compound, symmetry, case, theory, remark, result
interstitial N at the coincidence interface of Si-terminated CoSi2(111) with N-terminated wurtzite AlN(000-1), -, "one solute atom per 1.10 nm², matched at 9:13 surface cells, rotated by 13.9°, AlN strained by 0.7% and 0.7%", GGA-PBEsol, "not checked against measurements; an idealized interface, with no sites tried inside the AlN", "segregation energy from its most stable form, which pushes one Co off its site into an interstice, in bulk CoSi2 (negative if bound) (most stable site) -2.05 eV"
reaction ScCp3(g) + 1/2 Si2Cl6(g) + 3 H2(g) → ScSi(s) + 3 CpH(g) + 3 HCl(g), -, -, optB88-vdW//rev-vdW-DF2, "this method missed its lab check, putting depositions too far uphill", E_elec(products) − E_elec(reactants) 4.05 eV; reaction free energy at 200 °C with each gas at 1 bar 2.76 eV; reaction free energy at 300 °C with each gas at 1 bar 2.47 eV; reaction free energy at 400 °C with each gas at 1 bar 2.20 eV
amorphous phase of In-Ga-Zn-O with 1:1:4 cation stoichiometry, -, hydroxyl's O at an O vacancy holding two H (charge +2), HSE06 ΔSCF on r2SCAN geometries, a learned potential made the glass; some sites aren't minima in HSE06, site-to-site variation (1σ) in the O 1s core-level shift across 6 sites 0.49 eV
"RuCp2 adsorbed on bare tetragonal SrTiO3(001), TiO2-ended", -, "coverage 0.83 per nm², intact", r2SCAN+rVV10, the real surface's reconstruction is left out, "adsorption-induced deformation energy of the surface 0.06 eV; adsorbate deformation energy 0.05 eV; interaction term of the adsorption energy, with adsorbate and surface in their deformed geometries -1.02 eV; adsorption energy contribution from nonlocal vdW correlation -0.51 eV"
"carbon interstitial in an asymmetric Σ27 CSL boundary of fcc iridium, misorientation angle 35.4°, boundary planes (1 -4 1)/(-11 -4 5)", -, "ML-potential energy ranking 47 of 148 (1 = lowest energy), solute loading 1.06 atoms per nm²", RPBE, not checked against measurements, segregation energy vs. lowest-energy bulk site in Ir (E_seg < 0: bound) -1.04 eV
the reaction Ru(dmpd)2* + O* → Ru(CH3C(CH2)CC(CH2)CH3)(dmpd)* + OH* on Ru(10-11), -, "dmpd: 2,4-dimethylpentadienyl", rev-vdW-DF2, "this method puts whole depositions too far uphill; close to its periodic image, so may depend on the cell's size", "energy change of the surface reaction, each species adsorbed on its own -3.06 eV"
free-standing wurtzite (P6_3mc) ZnO(10-10) slab with 6 cation layers, -, "2x1 cell, bare film, Mg-doped at 1 Zn sites, cell area 34 Å², dopants in the 2nd cation layer", PBEsol on r2SCAN+rVV10 geometries, not checked against measurements, solution energy (taking up rock-salt MgO and giving off wurtzite ZnO) 0.201 eV per Mg; change in vacuum-level offset upon doping (face nearer the dopants minus far face) 0.02 eV
Al3Ni5, "Cmmm, #65", "Ni randomly substituted for Al, 6.2 defects per 100 total sites or 17% of Al sites, initial moments parallel, no phonons, isotropic average, spin-up and spin-down conductivities summed", PBEsol + Kubo-Greenwood, spin mixing could raise it, ρ_res 70.0 micro-ohm cm; specific residual resistivity of the defects ρ_0/c 11 μΩ cm per % of sites
fluorinated ZnO(10-10) (wurtzite) with F at 11.9 per nm², -, "surface Zn atom (bonded to 2 O and 2 F, and to O of the adsorbate; 2.6 Å below the adsorbate-free surface's top heavy atom) beside reacted hexafluoroacetylacetone (enol) (split into C5HF6O2 (on Zn) and H (on O)), adsorbate coverage of 0.75 per nm²", HSE06 ΔSCF on r2SCAN+rVV10 geometries, "its lab check passed, but had no case like this; the surface is metastable, as it has a lower form; its calibration, in a metal, may not carry over; other products may be lower", "Zn 2p3/2 BE (vs. E_vac of the adsorbate-free surface, one-point calibration to experiment) 1028.93 eV"
TaN (tantalum mononitride), "P-6m2, #187", "Ar_i diffusion, Ar on the N site with that N atom displaced, slowest direction, in the (001) plane", r2SCAN+rVV10 + harmonic transition-state theory on rescaled r2SCAN geometries and vibrations, "not checked against measurements; the small cell strains the interstitial, raising its energy; a lower, broken-up form of the interstitial isn't counted; the small cell strains the saddle, raising its energy; a lower path may have been missed; most of the impurity would be trapped at vacancies, so a measured diffusivity would be lower; reaching this path from the most stable site may cost more", log₁₀ D (D in m²/s) at 100 °C -50.5; log₁₀ D (D in m²/s) at 400 °C -31.0; log₁₀ D (D in m²/s) at 800 °C -22.0; Arrhenius activation energy E_a of diffusion at 400 °C 3.23 eV; base-10 logarithm of the Arrhenius prefactor for diffusion in m²/s at 400 °C -6.8
CuCl2 bulk, C2/m, etch reaction CuCl2(s) + 2 CH3SH(g) → Cu(SCH3)2(g) + 2 HCl(g), r2SCAN+rVV10, -, ΔE_rxn per atom removed (overall reaction) 2.03 eV
LaF3(0001), -, "ligand transfer F* + ZrCl4 → Cl* + ZrFCl3, which hands Cl to a top La atom (originally bonded to 9 F), 1.33 nm² cell", RPBE//r2SCAN+rVV10, not checked against measurements, "initial-state adsorption energy E_ads (negative values indicate binding) -0.02 eV; reaction energy at infinite separation of both reactants and products -0.19 eV; energy of reaction from the isolated reactants to the adsorbed products, without desorption -0.31 eV; E_des of the gaseous product 0.12 eV"